Simulation summary

La2PtSe in R-3m was studied in LDA, where its density of states within about 0.2 eV of the Fermi energy equals 0.634 states/eV per atom.
rhombohedral In$_{3}$Al$_{2}$NAs$_{4}$ in R3m was studied in rSCAN, where its density of states within about 0.2 eV of the Fermi energy equals 0.051 states/eV per atom.
Within PBEsol+SOC, Y2AsTe in R3m (on the lattice of Sc2AsTe) is found to have a density of states within about 0.2 eV of the Fermi energy of 0.472 states/eV per atom and a mean carrier speed at the Fermi energy of 4.131 10⁵ m/s.
Within HSE, A15 Nb3Ge in Pm-3n (+0.75% uniaxial strain along [110]) is found to have a density of states within about 0.2 eV of the Fermi energy of 0.932 states/eV per atom and a stress along the uniaxial loading direction (positive for tension) of 2.243 GPa.
Within GGA-PBEsol, rhombohedral silver indium diselenide in R$\bar{3}$m ((11$\bar{2}$0)-plane biaxial strain: +1.5%, cell clamped out of plane) is found to have a density of states within about 0.2 eV of the Fermi energy of 0.383 states/eV per atom, a mean carrier speed at the Fermi energy of 4.462 10⁵ m/s, a total energy per atom referenced to zero strain of 4.745 meV per atom and a direction-averaged in-plane stress σ$_{ip}$ (positive for tension) of 2.237 GPa.
Within r2SCAN+SOC, alpha-tungsten carbide (biaxially strained by +1.5% in the (11$\bar{2}$0) plane) is found to have a density of states within about 0.2 eV of the Fermi energy of 0.123 states/eV per atom, a total energy per atom referenced to zero strain of 13.16 meV per atom and a direction-averaged in-plane stress σ$_{ip}$ (positive for tension) of 13.23 GPa.
Within r2SCAN+D3(BJ), 4H hexagonal elemental silver (under uniaxial strain of -2.4% in the [11$\bar{2}$0] direction) is found to have a density of states within about 0.2 eV of the Fermi energy of 0.261 states/eV per atom, a mean carrier speed at the Fermi energy of 14.36 10⁵ m/s and a stress along the uniaxial loading direction (positive for tension) of -2.726 GPa.
Within revTPSS, Sr2Al3Ge in P-6m2 is found to have a density of states within about 0.2 eV of the Fermi energy of 0.477 states/eV per atom.